At the ωB97M-V/SMD//B3LYP-D4 level, F⁻-induced Sn–O bond scission in the SnO model cluster Sn(OH)-OSnOH in water (pathway with the entering group first bound to the metal, at 1 M etchant with 3 more explicit waters) (remark: this method missed its lab check; includes the metal's uptake of water; the metal may hold too few waters; forms with a further bridge, which can be much lower, were left out) shows an electronic energy of the entrance-channel complex relative to the separated-reactant asymptote of -129.1 kJ/mol, a ΔE‡_el (separated reactants → TS1, Sn-F bond formation) of -109.3 kJ/mol, an electronic energy, with respect to the isolated reactants, of the intermediate with the bond unbroken and a new group other than H2O bound to the metal centre of -153.0 kJ/mol, an electronic energy of TS2 (Sn-O bond cleavage) relative to the separated reactants of -125.6 kJ/mol and an electronic energy ΔE of the product complex referenced to the free reactants of -132.3 kJ/mol.